## Ta3CN2 in Pmm2, no. 25, -2.4% [100] uniaxial strain
PET-OMAD-S (machine-learned potential) results
energy relative to the unstrained cell: 12.29 meV/atom
uniaxial stress, positive in tension: -14.54 GPa

## Zn2SSe in Pmn21, +1.6% biaxial strain in the (010) plane
DFT-PBEsol results
energy relative to the unstrained cell: 4.121 meV/atom
mean in-plane stress, positive in tension: 1.965 GPa

## ordered Ta0.5Nb0.5W in P2/m, no. 10, -3% [100] uniaxial strain, lateral dimensions fixed
PET-MAD-S 1.6 (machine-learned potential) results
energy relative to the unstrained cell: 14.68 meV/atom
uniaxial stress, positive in tension: -9.682 GPa

## GaAlO3 in Cm, -0.75% biaxial strain in the (100) plane
MACE-MPA-0 (machine-learned potential) results
energy relative to the unstrained cell: 0.972 meV/atom
mean in-plane stress, positive in tension: -2.013 GPa

## ordered Al0.75Ga0.25As in P-43m, no. 215, (111) in-plane biaxial strain of -1.5%
revPBE+D3(BJ) results
energy relative to the unstrained cell: 4.271 meV/atom
mean in-plane stress, positive in tension: -2.639 GPa

## FePd3Cu3Al in P-4m2, +2.4% biaxial strain in the (001) plane, other dimensions held
PET-OMat-S (machine-learned potential) results
energy relative to the unstrained cell: 14.82 meV/atom
mean in-plane stress, positive in tension: 6.900 GPa

## In2GaP3 in Cm, -1.5% biaxial strain in the (001) plane
PET-OMAD-S (machine-learned potential) results
energy relative to the unstrained cell: 4.810 meV/atom
mean in-plane stress, positive in tension: -2.214 GPa

## ScTlS2 in P63/mmc, no. 194, (10-10) in-plane biaxial strain of +2%
DFT-PBEsol results
energy relative to the unstrained cell: 6.217 meV/atom
mean in-plane stress, positive in tension: 2.184 GPa

## K2TaNbO6 in Fm-3m, no. 225, (001) in-plane biaxial strain of -2.4%
PET-OMat-S (machine-learned potential) results
energy relative to the unstrained cell: 22.27 meV/atom
mean in-plane stress, positive in tension: -11.95 GPa

## Mn2AlB2 MAB phase in Cmmm, -0.8% uniaxial strain along [100]
PET-OMat-S (machine-learned potential) results
energy relative to the unstrained cell: 0.697 meV/atom
uniaxial stress, positive in tension: -3.101 GPa

## coesite (silicon dioxide), (001) in-plane biaxial strain of +2.25%
DFT (r2SCAN) results
remark: doubtful
energy relative to the unstrained cell: 7.162 meV/atom

## AlB3Sb4 in P-43m, no. 215, +6.75% shear deformation between [001] and [110]
revTPSS results
energy relative to the unstrained cell: 18.77 meV/atom
shear stress: 4.330 GPa

## antimony selenoiodide in Pnma, no. 62, (100) in-plane biaxial strain of +1.2%
PBE+D3(BJ) results
energy relative to the unstrained cell: 1.223 meV/atom
mean in-plane stress, positive in tension: 0.541 GPa

## AlBN2 in Cm, no. 8, (100) in-plane biaxial strain of +1.6%
PET-MAD-S 1.6 (machine-learned potential) results
energy relative to the unstrained cell: 9.363 meV/atom
mean in-plane stress, positive in tension: 10.38 GPa

## Ta3TiVC5 in I4mm, no. 107, +2.25% [001] uniaxial strain
MACE-MPA-0 (machine-learned potential) results
energy relative to the unstrained cell: 9.816 meV/atom
uniaxial stress, positive in tension: 12.70 GPa

## gallium(II) selenide, free-standing 2D crystal, strained +4% along both in-plane axes
DFT (r2SCAN) results
energy relative to the unstrained cell: 27.43 meV/atom
mean in-plane stress, positive in tension: 3.384 N/m

## WS2, sheet, -1% biaxial strain in its plane
DFT-PBEsol results
energy relative to the unstrained cell: 3.659 meV/atom
mean in-plane stress, positive in tension: -1.937 N/m

## TiRh in P4/mmm, +3.6% biaxial strain in the (001) plane
SevenNet-0 (machine-learned potential) results
energy relative to the unstrained cell: 3.754 meV/atom
mean in-plane stress, positive in tension: 0.722 GPa

## GaAl5N3P3 in Cm, no. 8, +1% equibiaxial strain in (001), other strain components zero
DFT-PBEsol results
energy relative to the unstrained cell: 2.272 meV/atom
mean in-plane stress, positive in tension: 2.498 GPa

## Pb2TiSnO6 in I4mm, +1.6% biaxial strain in the (001) plane, other dimensions held
MACE-MPA-0 (machine-learned potential) results
energy relative to the unstrained cell: 6.485 meV/atom
mean in-plane stress, positive in tension: 4.593 GPa

## FePSe3 in R-3, no. 148, (0001) in-plane biaxial strain of -2.4%
PBE+D3(BJ) results
remark: doubtful
energy relative to the unstrained cell: 9.724 meV/atom
mean in-plane stress, positive in tension: -3.884 GPa
density of states within about 0.2 eV of the Fermi level: 0.391 states/eV per atom

## GeSc4Te7 in P-3m1, -1.6% biaxial strain in the (0001) plane
rev-vdW-DF2 results
energy relative to the unstrained cell: 4.243 meV/atom
mean in-plane stress, positive in tension: -1.408 GPa

## Ge5Si3 in P3m1, -2.4% uniaxial strain along [11-20]
Tersoff (force field) results
energy relative to the unstrained cell: 5.572 meV/atom
uniaxial stress, positive in tension: -3.397 GPa

## orthorhombic perovskite potassium niobium oxide, (100) in-plane biaxial strain of +1%
PET-OMat-S (machine-learned potential) results
energy relative to the unstrained cell: 0.996 meV/atom
mean in-plane stress, positive in tension: 1.082 GPa